Calculated properties

a symmetry test for piezoelectricity gives Ni2Co(PO4)2 (P21/c) a largest harvesting figure e31,f²/ε of 0.0 GPa, a hydrostatic piezoelectric coefficient of 0.0 pC/N, a largest piezoelectric shear coefficient of 0.0 pC/N and a largest coupling of a shear thickness vibration of 0.0 %.
phonons at Γ and the response to a field (r2SCAN) predicts that CdZnTe2 (I-42d) has a static permittivity, as AMSET was given it of 10.7 and a polar phonon's effective energy of 22 meV.
G₀W₀@r2SCAN (with r2SCAN's spin-orbit coupling added) gives Pb₆WO₆(BO₃)₂ (Cmcm) a calculated least direct gap by G0W0 with spin-orbit coupling of 3.74 eV and a calculated excess of the least direct gap over the band gap by G0W0 with spin-orbit coupling of 0.04 eV.
r2SCAN gives the (112) surface plane of hafnium copper silicide (HfCuSi) (Pnma) a surface energy of 2.0 J/m².